1. ordered Li2Se0.8S0.2 (R-3m): DFT (r2SCAN) hole mass (in the ab plane) 1.1 m_e, hole mass (along c) 9.8 m_e
2. CsPa(PO4)2 (P-3): DFT (r2SCAN) hole mass (in the ab plane) 4.2 m_e, hole mass (along c) 5.8 m_e
3. KBiMn2Cl8 (P-1): r2SCAN+U+rVV10 hole mass (at 20° from [1−11]) 3.6 m_e, hole mass (at 18° from [110]) 6.0 m_e, hole mass (at 6° from [10−1]) 6.9 m_e
4. C14H14BrNO2 (Cc): r2SCAN+rVV10 hole mass (along b) 20 m_e, hole mass (at 15° from a) 20 m_e
5. KMoP2O7 (P21/c): r2SCAN+U hole mass (at 12° from [101]) 40 m_e, hole mass (along b) 49 m_e
6. Sc4Hf3O12 (P-1): DFT (r2SCAN) hole mass (at 18° from [111]) 3.2 m_e, hole mass (at 9° from [11−1]) 4.7 m_e, hole mass (at 7° from [1−10]) 5.7 m_e
7. MgNi2(PO4)2 (C2/c): r2SCAN+U hole mass (along b) 12 m_e, hole mass (at 5° from a) 16 m_e
8. Cs2KTlCl4 (P2/m): r2SCAN+rVV10 hole mass (at 8° from the normal to the bc plane) 1.9 m_e, hole mass (along b) 2.2 m_e, hole mass (at 8° from c) 2.6 m_e
9. CaTiS3 (Pnma): DFT (r2SCAN) hole mass (along b) 0.25 m_e, hole mass (along c) 0.42 m_e, hole mass (along a) 0.55 m_e
10. Cs4ZnBi2 (C2221): r2SCAN+rVV10 hole mass (along c) 0.47 m_e, hole mass (along a) 0.85 m_e, hole mass (along b) 0.93 m_e
11. Ba3SnS4 (Pmm2): r2SCAN+rVV10 hole mass (along c) 0.43 m_e, hole mass (along b) 0.71 m_e, hole mass (along a) 0.82 m_e
12. TlGeBr2Cl (Cm): r2SCAN+rVV10 hole mass (at 7° from a) 0.10 m_e, hole mass (along b) 0.13 m_e, hole mass (at 7° from the normal to the ab plane) 0.26 m_e
13. Na2MnNpSe4 (P2/m): DFT (r2SCAN) hole mass (along b) 0.75 m_e, hole mass (at 3° from [101]) 1.5 m_e, hole mass (at 7° from [10−1]) 34 m_e
14. Mg3NpZr2N6 (C2/m): DFT (r2SCAN) hole mass (along b) 2.4 m_e, hole mass (along c) 14 m_e
15. Tl2Co(H2P2O7)2·2H2O (P-1): r2SCAN+U hole mass (at 5° from b) 21 m_e
16. Cs5TaO4Cl2 (Amm2): r2SCAN+rVV10 hole mass (along a) 3.6 m_e, hole mass (along b) 25 m_e, hole mass (along c) 25 m_e
17. AlTiNbO6 (P42nm): DFT (r2SCAN) hole mass (in the ab plane) 1.7 m_e, hole mass (along c) 2.4 m_e
18. Ba3GeO4 (Pmn21): DFT (r2SCAN) hole mass (along a) 0.59 m_e, hole mass (along c) 1.7 m_e, hole mass (along b) 1.7 m_e
19. SrAgBiSe3 (P21/m): r2SCAN+rVV10 hole mass (along b) 0.41 m_e, hole mass (along a) 4.9 m_e
20. perovskite NaZnF3: DFT (r2SCAN) hole mass (along a) 1.6 m_e, hole mass (along c) 1.8 m_e, hole mass (along b) 2.5 m_e
21. ordered Cs0.5K0.5Cl (R-3m): r2SCAN+rVV10 hole mass (in the ab plane) 4.9 m_e, hole mass (along c) 3.8 m_e
22. SrLaFeRuO6 (Pc): r2SCAN+U hole mass (at 2° from the normal to the ab plane) 1.2 m_e, hole mass (at 2° from a) 18 m_e
23. Rb2CrBrCl3 (Aea2): r2SCAN+U+rVV10 hole mass (along a) 1.0 m_e, hole mass (along b) 1.0 m_e, hole mass (along c) 15 m_e
24. YUSi2O8 (I-4m2): r2SCAN+U hole mass (in the ab plane) 36 m_e, hole mass (along c) 28 m_e